First-principles data

Formula; Space group; Theory; Volume [Å³ per atom]
RaBaSe2; R-3m, rhombohedral; hybrid DFT (HSE06); 38.1
Cs2CdCl2Br2; I4/mmm, tetragonal; r2SCAN-L; 35.5